{"compound": "In-Ga-Zn oxide (amorphous, 1:1:2 metal atomic ratio)", "system": "nearest metal to an H on metal at an O vacancy holding two H (charge +2)", "method": "HSE06 ΔSCF on r²SCAN geometries", "remark": "not checked against measurements; a learned potential made the glass; without the cell's charged background, about 0.2 eV higher per unit of positive charge; some sites include a lasting rearrangement of the glass", "core-level Zn 2p binding-energy shift (relative to its element's mean in the defect-free film, mean over 6 sites where that is Zn) [eV]": 0.43, "core-level Zn 2p binding-energy shift (relative to its element's mean in the defect-free film, lowest of 6 sites where that is Zn) [eV]": 0.02, "core-level Zn 2p binding-energy shift (relative to its element's mean in the defect-free film, highest of 6 sites where that is Zn) [eV]": 0.63}
{"compound": "amorphous InZnO_x (In/Zn = 1/3)", "system": "Zn atom (neighbours O at 1.96, 2.08, 2.09 and 2.22 Å; H at 1.88 Å; nearest metal Zn at 2.96 Å; 1.88 Å from the defect) at an O vacancy holding one H (charge +1; as H on metal; the missing O was bonded to 4 Zn; nearest metals Zn at 1.9 Å, Zn at 2.0 Å, Zn at 2.0 Å, Zn at 3.0 Å and Zn at 3.5 Å)", "method": "LAK ΔSCF on r²SCAN geometries", "remark": "not checked against measurements; a learned potential made the glass; without the cell's charged background, about 0.2 eV higher per unit of positive charge", "core-level Zn 2p binding-energy shift (relative to its element's mean in the defect-free film) [eV]": 0.27}
{"compound": "In-Ga-Zn oxide (amorphous, 2:1:3 metal atomic ratio)", "system": "Zn atom (neighbours O at 1.90, 1.92 and 1.97 Å; H at 1.76 Å; nearest metal Zn at 2.87 Å; 1.76 Å from the defect) at an O vacancy holding one H (charge +1; as H on metal; the missing O was bonded to 2 In and 2 Zn; nearest metals Zn at 1.8 Å, In at 2.0 Å, In at 2.5 Å, Zn at 2.7 Å and In at 3.5 Å)", "method": "r²SCAN ΔSCF", "remark": "not checked against measurements; a learned potential made the glass; without the cell's charged background, about 0.2 eV higher per unit of positive charge", "core-level Zn 2p binding-energy shift (relative to its element's mean in the defect-free film) [eV]": 0.31}
{"compound": "In-Ga-Zn oxide (amorphous, 1:1:4 metal atomic ratio)", "system": "Zn atom (with a share of the trapped electrons; neighbours O at 1.95, 2.00 and 2.09 Å; nearest metal Zn at 2.59 Å; 4.69 Å from the defect) at interstitial H (charge -1; as a hydroxyl; nearest metals Zn at 2.3 Å, Zn at 2.5 Å, Zn at 2.5 Å, Zn at 2.6 Å and Ga at 2.9 Å)", "method": "r²SCAN ΔSCF", "remark": "not checked against measurements; a learned potential made the glass; it may ionize in a larger cell; metals trap two of the electrons, and in HSE06 such forms are almost never as stable as charge +1; includes a lasting rearrangement of the glass; without the cell's charged background, about 0.2 eV higher per unit of positive charge", "core-level Zn 2p binding-energy shift (relative to its element's mean in the defect-free film) [eV]": -0.21}
{"compound": "monoclinic Ga2O3", "system": "tin–zinc defect pair (Sn_{Ga}–Zn_{Ga}), charge 0, on the Ga site with 6 O at 1.94 to 2.07 Å, atom: Zn with 6 O at 1.99 to 2.27 Å, part of the defect", "method": "HSE06 ΔSCF on r²SCAN geometries", "remark": "such values missed their lab check, which had only other elements", "core-level Zn 2p binding-energy shift (relative to Zn on Ga's site at charge -1) [eV]": 0.47}
{"compound": "amorphous Ga-Zn oxide (Ga:Zn = 1:1)", "system": "Zn atom (neighbours O at 1.88, 1.93, 1.99 and 2.07 Å; nearest metal Zn at 2.63 Å), defect-free, quenched sample 3", "method": "LAK ΔSCF on r²SCAN geometries", "remark": "not checked against measurements; a learned potential made the glass", "core-level Zn 2p binding-energy shift (relative to its element's mean in the defect-free film) [eV]": 0.02}
{"compound": "amorphous InZnO_x (In/Zn = 2/1)", "system": "nearest metal to an H on metal at two interstitial H from a split H2 (charge 0)", "method": "LAK ΔSCF on r²SCAN geometries", "remark": "not checked against measurements; a learned potential made the glass", "core-level Zn 2p binding-energy shift (relative to its element's mean in the defect-free film, mean over 4 sites where that is Zn) [eV]": 0.18, "core-level Zn 2p binding-energy shift (relative to its element's mean in the defect-free film, lowest of 4 sites where that is Zn) [eV]": 0.05, "core-level Zn 2p binding-energy shift (relative to its element's mean in the defect-free film, highest of 4 sites where that is Zn) [eV]": 0.43, "scatter (1σ) of the core-level Zn 2p binding-energy shift (over 4 sites where that is Zn) [eV]": 0.17}
{"compound": "amorphous HfO2 film on amorphous In3GaZn2O8", "system": "Zn atom (bonded to 1 H at 1.79 Å and 3 O at 1.90 to 1.98 Å; bonded to the added H; 1.4 Å into the amorphous In3GaZn2O8 from the interface) at an O vacancy with added 2 H (charge +2; 0.4 Å into the amorphous In3GaZn2O8 from the interface) in a stack", "method": "HSE06 ΔSCF", "remark": "atoms' shifts narrowly missed their lab check; one small model of the interface", "core-level Zn 2p binding-energy shift (relative to the same atom without the defect) [eV]": 1.08}
{"compound": "amorphous GaZnO_x (Ga/Zn = 1/5)", "system": "Zn atom (neighbours O at 1.96, 1.98 and 1.99 Å; H at 1.67 Å; nearest metal Zn at 2.96 Å; 1.67 Å from the defect) at interstitial H (charge -1; as H on metal; nearest metals Zn at 1.7 Å, Zn at 1.8 Å, Zn at 2.9 Å, Zn at 3.0 Å and Ga at 3.1 Å)", "method": "HSE06 ΔSCF on r²SCAN geometries", "remark": "not checked against measurements; a learned potential made the glass; usually not the lowest form at this charge; without the cell's charged background, about 0.2 eV higher per unit of positive charge", "core-level Zn 2p binding-energy shift (relative to its element's mean in the defect-free film) [eV]": 0.35}
{"compound": "In-Ga-Zn oxide (amorphous, 1:3:6 metal atomic ratio)", "system": "Zn atom (with a share of the trapped electrons; neighbours O at 1.98, 2.09 and 2.12 Å; nearest metal Zn at 2.55 Å; 1.58 Å from the defect) at an O vacancy (charge 0; the missing O was bonded to 1 In, 1 Ga and 2 Zn; nearest metals Zn at 1.6 Å, Zn at 1.7 Å, In at 2.2 Å, Ga at 2.4 Å and Zn at 2.8 Å)", "method": "HSE06 ΔSCF on r²SCAN geometries", "remark": "not checked against measurements; a learned potential made the glass", "core-level Zn 2p binding-energy shift (relative to its element's mean in the defect-free film) [eV]": -0.13}
{"compound": "amorphous InZnO_x (In/Zn = 1/1)", "system": "Zn atom (neighbours O at 1.89, 1.97 and 2.06 Å; H at 1.60 Å; nearest metal Zn at 2.80 Å; 1.6 Å from the defect) at interstitial H (charge -1; as H on metal; nearest metals Zn at 1.6 Å, In at 2.0 Å, Zn at 2.4 Å, Zn at 2.7 Å and Zn at 3.1 Å)", "method": "HSE06 ΔSCF on r²SCAN geometries", "remark": "not checked against measurements; a learned potential made the glass; usually not the lowest form at this charge; includes a lasting rearrangement of the glass; without the cell's charged background, about 0.2 eV higher per unit of positive charge", "core-level Zn 2p binding-energy shift (relative to its element's mean in the defect-free film) [eV]": -0.17}
{"compound": "amorphous GaZnO_x (Ga/Zn = 1/2)", "system": "Zn atom (with a share of the trapped electrons; neighbours O at 2.01, 2.04 and 2.08 Å; nearest metal Zn at 2.50 Å; 1.87 Å from the defect) at an O vacancy with one H 3.9 Å away (charge -1; as H on metal; the missing O was bonded to 4 Zn; the metals nearest to the vacant site are Zn at 1.6 Å, Zn at 1.8 Å, Zn at 1.9 Å, Zn at 2.1 Å and Zn at 2.9 Å)", "method": "r²SCAN ΔSCF", "remark": "not checked against measurements; a learned potential made the glass; it may ionize in a larger cell; metals trap two of the electrons, and in HSE06 such forms are almost never as stable as charge +1; without the cell's charged background, about 0.2 eV higher per unit of positive charge", "core-level Zn 2p binding-energy shift (relative to its element's mean in the defect-free film) [eV]": -0.27}
{"compound": "amorphous InZnO_x (In/Zn = 1/5)", "system": "Zn atom (with a share of the trapped electrons; neighbours O at 1.95, 1.95 and 2.03 Å; nearest metal Zn at 2.69 Å; 2.57 Å from the defect) at interstitial H (charge -1; as a hydroxyl; nearest metals Zn at 2.4 Å, Zn at 2.6 Å, Zn at 2.7 Å, Zn at 2.9 Å and Zn at 3.0 Å)", "method": "r²SCAN ΔSCF", "remark": "not checked against measurements; a learned potential made the glass; it may ionize in a larger cell; metals trap two of the electrons, and in HSE06 such forms are almost never as stable as charge +1; without the cell's charged background, about 0.2 eV higher per unit of positive charge", "core-level Zn 2p binding-energy shift (relative to its element's mean in the defect-free film) [eV]": -0.31}
{"compound": "In-Ga-Zn oxide (amorphous, 1:4:1 metal atomic ratio)", "system": "Zn atom (neighbours O at 1.85, 1.97, 1.99 and 2.07 Å; nearest metal Ga at 2.79 Å), non-defective cell, melt-quench realization 7", "method": "LAK ΔSCF on r²SCAN geometries", "remark": "not checked against measurements; a learned potential made the glass", "core-level Zn 2p binding-energy shift (relative to its element's mean in the defect-free film) [eV]": 0.18}
{"compound": "amorphous SiO2 on amorphous InGaZnO4", "system": "Zn atom (bonded to 4 O at 1.95 to 2.19 Å and 1 Cl at 2.38 Å; bonded to the added Cl; 2.2 Å into the amorphous InGaZnO4 from the interface) at an O vacancy with added Cl (charge +1; 3.3 Å into the amorphous InGaZnO4 from the interface) in a stack", "method": "HSE06 ΔSCF", "remark": "atoms' shifts narrowly missed their lab check; one small model of the interface; includes a wider rearrangement of the stack", "core-level Zn 2p binding-energy shift (relative to the mean line inside the amorphous InGaZnO4 without the defect) [eV]": 0.69}
{"compound": "In-Ga-Zn oxide (amorphous, 1:3:2 metal atomic ratio)", "system": "metal with a share of the trapped electrons at an O vacancy holding one H (charge -1; with two electrons trapped on metals)", "method": "LAK ΔSCF on r²SCAN geometries", "remark": "not checked against measurements; a learned potential made the glass; without the cell's charged background, about 0.2 eV higher per unit of positive charge; some sites may ionize in a larger cell; some sites include a lasting rearrangement of the glass; most sites are probably less stable than at charge +1", "core-level Zn 2p binding-energy shift (relative to its element's mean in the defect-free film, lowest of 11 sites where that is Zn) [eV]": -0.91, "core-level Zn 2p binding-energy shift (relative to its element's mean in the defect-free film, highest of 11 sites where that is Zn) [eV]": 0.38, "core-level Zn 2p binding-energy shift (relative to its element's mean in the defect-free film, mean over the 3 sites where it's bonded to 2 O) [eV]": 0.31, "core-level Zn 2p binding-energy shift (relative to its element's mean in the defect-free film, mean over the 8 sites where it's bonded to 3 O) [eV]": -0.41}